First-principles data

When ordered Al0.5In0.5SiS3 (space group P312, #149) is calculated with DFT-r2SCAN (remark: doubtful: it includes the strain energy of another functional's geometry), the E_f is -0.82 eV per atom.
We ran HISS on the (11-20) surface of Al (space group R-3m) (11.4 Å film) (remark: doubtful) and found that its work function Φ is 4.18 eV. Measurements on Al (α-Al, fcc, Fm-3m) find a work function of 4.28 eV.
We ran r²SCAN+SOC on a silicon dopant on an arsenic site (SiAs) in As2La6P3Se (space group P-1, #2) (1/6 substitution) (remark: doubtful: the average over energy may be far from the value at the Fermi level itself, and can even change the other way) and found that its near-Fermi-level density of states (DOS, window half-width ≈ 0.4 eV) is 0.191 states/eV per atom.
We ran r²SCAN+rVV10 on Hf2Se6Ta (space group R-3, #148) and found that its near-Fermi-level density of states (DOS, window half-width ≈ 0.4 eV) is 0.381 states/eV per atom.
When a ruthenium dopant on a silicon site (RuSi) in 1T-SiTe2 (1/9 substitution) is calculated with DFT-HSE06 (remark: doubtful: it includes the strain energy of another functional's geometry), the ΔE_sub is -1.57 eV.
We ran r²SCAN+D3(BJ) on Mo3N4Ti (space group P3m1, #156) and found that its E_f is -0.87 eV per atom.
When a neutral hydrogen interstitial (H_i) in C2V3 (space group R-3c, #167) (40-atom host supercell, V-rich regime) is calculated with rVV10 (remark: doubtful: it includes the strain energy of another functional's geometry), the energy of formation is -0.04 eV.
We ran DFT-r2SCAN on LaPdSi (space group Fdd2, #43) and found that its unit-cell edge length a is 6.042 Å, its length of lattice vector b is 6.045 Å, its lattice parameter c is 14.72 Å, its density ρ is 6.756 g/cm^3, its average nearest-neighbor distance is 2.710 Å and its average distance from Pd to its 3 nearest neighbors is 2.460 Å.
We ran r²SCAN+rVV10 on a selenium dopant on an oxygen site (SeO) (site 2 of 3) in huntite C4CaMg3O12 (1/24 substitution) (remark: doubtful: it includes the strain energy of another functional's geometry) and found that its ΔE_sub is 5.74 eV.
When Ag5Al (space group P4/mmm, #123) is calculated with rVV10, the near-Fermi-level density of states (DOS, window half-width ≈ 0.4 eV) is 0.283 states/eV per atom.
When BaIn2Ir (space group R3m, #160) is calculated with PET-MAD-S 1.6 (machine-learned potential) (remark: without LO-TO splitting), the maximum zone-center phonon frequency (no LO-TO splitting) is 168 1/cm.
When FeIrRhSc (space group F-43m, #216) is calculated with DFT-r2SCAN, the bulk modulus B is 189 GPa.
When an ordered Mg0.5Zn0.5S(010) slab (space group Pnma, #62) (9.1 Å thin film) is calculated with r²SCAN+D3(BJ)-ATM (remark: doubtful: it includes the strain energy of another functional's geometry), the specific surface energy is 0.83 J/m2.
When a HKSn(100) slab (space group Ama2, #40) (9.3 Å thin film) is calculated with DFT-HSE06, the specific surface energy is 0.43 J/m2.
When a cadmium dopant on a tungsten site (CdW) in D019 Ir3W (1/6 substitution) is calculated with DFT-HSE06, the near-Fermi-level density of states (DOS, window half-width ≈ 0.4 eV) is 0.315 states/eV per atom.
We ran DFT-r2SCAN on a neutral indium-on-yttrium antisite (InY) in AuInY (space group P31m, #157) (27-atom simulation cell) and found that its near-Fermi-level density of states (DOS, window half-width ≈ 0.4 eV) is 0.399 states/eV per atom.